DFT results

Q: What does MACE-MPA-0 (machine-learned potential) give for Sr$_2$TiNbO$_6$ (space group P4/mmm, no. 123) ((001) plane strained biaxially by +2.25%, remaining dimensions unchanged)?
A: The strain energy per atom is 15.93 meV/atom and the avg. in-plane stress (+ = tension) is 8.219 GPa.

Q: What does EAM (force field) give for Fe$_3$Co$_8$Pd (space group P2/m, no. 10) (under biaxial strain of -1% in the (010) plane)?
A: The strain energy per atom is 0.756 meV/atom and the avg. in-plane stress (+ = tension) is -1.075 GPa.

Q: What does PET-OMat-S (machine-learned potential) give for Zr2Ti2CoPt (space group C2/m) (+2% biaxial strain in the (100) plane, other dimensions held)?
A: The strain energy per atom is 12.82 meV/atom and the avg. in-plane stress (+ = tension) is 5.716 GPa.

Task: estimate the PBEsol result for LaNi$_3$ (space group R$\bar{3}$m, no. 166) ((0001) plane strained biaxially by +1%, remaining dimensions unchanged).
Answer: strain energy per atom 2.631 meV/atom and avg. in-plane stress (+ = tension) 2.937 GPa

Q: What does PBEsol give for InGa2AlO6 (space group R3) (-0.5% uniaxial strain along [1-100])?
A: The strain energy per atom is 0.241 meV/atom and the applied uniaxial stress (σ > 0 for tension) is -1.320 GPa.

Task: estimate the SevenNet-l3i5 (machine-learned potential) result for TaNbC (space group P3m1) (+3% biaxial strain in the (11-20) plane, other dimensions held).
Answer: strain energy per atom 40.27 meV/atom and avg. in-plane stress (+ = tension) 13.85 GPa

Q: What does r2SCAN give for tungsten(IV) sulfide (space group P6$_3$/mmc, no. 194) (ε_[11$\bar{2}$0] = +3%, uniaxial) (remark: doubtful: it includes the strain energy of another functional's geometry)?
A: The strain energy per atom is 3.929 meV/atom.

Q: What does PET-OMat-S (machine-learned potential) give for Al$_2$NP (space group R$\bar{3}$m, no. 166) ([1$\bar{1}$00] axis strained by +1.5%, remaining dimensions unchanged)?
A: The strain energy per atom is 1.741 meV/atom and the applied uniaxial stress (σ > 0 for tension) is 2.828 GPa.

Q: What does Tersoff (force field) give for 3C-carborundum (space group F$\bar{4}$3m, no. 216) (under biaxial strain of +2% in the (001) plane)?
A: The strain energy per atom is 10.52 meV/atom and the avg. in-plane stress (+ = tension) is 7.968 GPa.

Q: What does AM05 give for Hg2STe (space group P3m1) (-1% biaxial strain in the (0001) plane)?
A: The strain energy per atom is 1.409 meV/atom and the avg. in-plane stress (+ = tension) is -0.758 GPa.

Q: What does rigid-ion Morse (force field) give for MgZn$_2$O$_3$ (space group P3m1, no. 156) (under biaxial strain of +1.5% in the (0001) plane)?
A: The strain energy per atom is 3.924 meV/atom and the avg. in-plane stress (+ = tension) is 3.498 GPa.

Task: estimate the PBE result for LiTl$_2$Bi$_3$Se$_6$ (space group C2/m, no. 12) (under biaxial strain of +1.5% in the (010) plane).
Answer: strain energy per atom 2.424 meV/atom and avg. in-plane stress (+ = tension) 0.926 GPa

Q: What does PET-OMat-S+D3(BJ) (machine-learned potential) give for In$_3$GaAl$_2$P$_6$ (space group P3m1, no. 156) (+1.12% shear, axes [11$\bar{2}$0] and [0001])?
A: The strain energy per atom is 0.331 meV/atom and the τ is 0.390 GPa.

Q: What does PBEsol give for NaBiZr$_2$O$_6$ (space group R3, no. 146) (under biaxial strain of +1% in the (10$\bar{1}$0) plane)?
A: The strain energy per atom is 1.641 meV/atom and the avg. in-plane stress (+ = tension) is 1.937 GPa.

Task: estimate the PET-OMat-S (machine-learned potential) result for Ti$_3$Pd$_4$NiSi$_8$ (space group Pm, no. 6) ([100] axis strained by -1.5%, remaining dimensions unchanged).
Answer: strain energy per atom 2.463 meV/atom and applied uniaxial stress (σ > 0 for tension) -3.679 GPa

Task: estimate the r2SCAN result for InAl5N5Sb (space group P3m1) (+1% biaxial strain in the (0001) plane).
Answer: strain energy per atom 2.762 meV/atom and avg. in-plane stress (+ = tension) 3.140 GPa